Simulation summary

compound	space group	method	remark	result
GdCrIrO6	P-31c, #163	r²SCAN	-	mean Gd spin magnetic moment including the spin polarization it induces 6.96 Bohr magnetons; mean Cr spin magnetic moment including the spin polarization it induces 2.36 Bohr magnetons; mean Ir spin magnetic moment including the spin polarization it induces 2.31 Bohr magnetons
ScHfFe2	Fm-3m, #225	r²SCAN	With all its spins parallel, the crystal lies 12 meV per spin above this order in r2SCAN, which is far more than in the model. So its spins don't follow the model, and none of these values can be relied on	mean Fe spin magnetic moment including the spin polarization it induces 1.1 Bohr magnetons
NbVC2	R-3m, #166	r²SCAN	-	mean V spin magnetic moment including the spin polarization it induces 0.35 Bohr magnetons
La2CoSn2	C2/m, #12	r²SCAN	-	mean Co spin magnetic moment including the spin polarization it induces 0.92 Bohr magnetons